## hexagonal SrCu₃Si₂ in P6₃/mmc, hexagonal, (101̄0) slab, 10.4 Å slab
optPBE-vdW results
density of states within about 0.2 eV of the Fermi level: 0.354 states/eV per atom

## Co3PdNi2 in P3m1, (11-20) surface, 6.3 Å film
SOGGA results
density of states within about 0.2 eV of the Fermi level: 1.250 states/eV per atom
spin polarisation near the Fermi level: -73.87 %
largest spin moment on one atom: 1.969 μB

## Hf₄InC₂Sb, film, in (112̄0) orientation,, film thickness ~8 Å, plane indexed on the ordered lattice, P replacing the outermost Sb atoms
HSE06 results
density of states within about 0.2 eV of the Fermi level: 0.376 states/eV per atom

## InAu2SbBi2 in R3m
r2SCAN results
density of states within about 0.2 eV of the Fermi level: 0.468 states/eV per atom

## cubic Ca₆Mg₂O in Fm3̄m, cubic
HSE06 results
density of states within about 0.2 eV of the Fermi level: 0.545 states/eV per atom

## Pt₂Cu, film, in (0001) orientation,, approximately 13 Å thick, with Pd on the outermost Pt sites
HSE12s results
density of states within about 0.2 eV of the Fermi level: 0.558 states/eV per atom

## tetragonal ScGeO in P4/nmm, tetragonal, (100) slab, 7.4 Å slab
vdW-DF-C09 results
density of states within about 0.2 eV of the Fermi level: 0.324 states/eV per atom

## hexagonal Sc₂ZrO in P6₃/mmc, hexagonal, (101̄0) slab, 13.6 Å slab
r2SCAN+D3(BJ) results
density of states within about 0.2 eV of the Fermi level: 0.916 states/eV per atom

## tetragonal LaYBC₂ in I4mm, tetragonal, (100) slab, 9.4 Å slab
HSE12 results
density of states within about 0.2 eV of the Fermi level: 0.279 states/eV per atom

## monoclinic HfNb₂Te₆ in C2/m, monoclinic, nanosheet, layer number N = 1
vdW-DF3-opt1 results
density of states within about 0.2 eV of the Fermi level: 0.728 states/eV per atom

## tetragonal Nb₂MoZn in P4/mmm, tetragonal
rev-vdW-DF2 results
density of states within about 0.2 eV of the Fermi level: 0.510 states/eV per atom
mean Fermi velocity: 4.200 10⁵ m/s

## tetragonal MoAlSb in I4mm, tetragonal
r2SCAN results
density of states within about 0.2 eV of the Fermi level: 0.090 states/eV per atom

## rhombohedral In₈GaSn₆ in R3̄, rhombohedral, (0001) slab, 12.7 Å slab
HISS results
density of states within about 0.2 eV of the Fermi level: 0.402 states/eV per atom

## tetragonal ScAg₄ in I4/m, tetragonal, (110) slab, 4.6 Å slab
HSE06 results
remark: doubtful
density of states within about 0.2 eV of the Fermi level: 0.410 states/eV per atom

## monoclinic LaY₂Ni₄Zn₂ in C2/m, monoclinic
r2SCAN results
density of states within about 0.2 eV of the Fermi level: 0.661 states/eV per atom

## monoclinic ScHf₂Zr₃N₆ in C2/m, monoclinic, (010) slab, 9.6 Å slab
HISS results
density of states within about 0.2 eV of the Fermi level: 0.345 states/eV per atom

## tetragonal SnTe₃ in P4/mmm, tetragonal, (110) slab, 15.7 Å slab
HSE06 results
remark: doubtful
density of states within about 0.2 eV of the Fermi level: 0.295 states/eV per atom

## monoclinic Pd₄AuSn in C2/m, monoclinic
rev-vdW-DF2 results
density of states within about 0.2 eV of the Fermi level: 0.433 states/eV per atom

## Y2PtGa2 in C2/m, (010) surface, 4.3 Å film
r2SCAN results
density of states within about 0.2 eV of the Fermi level: 0.854 states/eV per atom

## TiNb2C2 in C2/c, (110) surface, 4.4 Å film
r2SCAN results
density of states within about 0.2 eV of the Fermi level: 0.409 states/eV per atom

## trigonal CrMoCN in P3m1, trigonal, (112̄0) slab, 8.3 Å slab
r2SCAN+rVV10 results
density of states within about 0.2 eV of the Fermi level: 0.487 states/eV per atom

## Ca3La4 in I4/mmm, (101) surface, 3.7 Å film
r2SCAN+D3(BJ)+SOC results
remark: doubtful: the cells may differ in a second way, such as a distortion that only some of them made, so their differences needn't come from the stated change
density of states within about 0.2 eV of the Fermi level: 1.415 states/eV per atom

## rhombohedral Pd₃Zn₂Al₂ in R3̄m, rhombohedral, (0001) slab, 20.4 Å slab
r2SCAN results
density of states within about 0.2 eV of the Fermi level: 0.287 states/eV per atom

## tetragonal Co₃Zn in P4/mmm, tetragonal
r2SCAN results
density of states within about 0.2 eV of the Fermi level: 0.535 states/eV per atom
mean Fermi velocity: 4.393 10⁵ m/s
spin polarisation near the Fermi level: -51.91 %
largest spin moment on one atom: 1.924 μB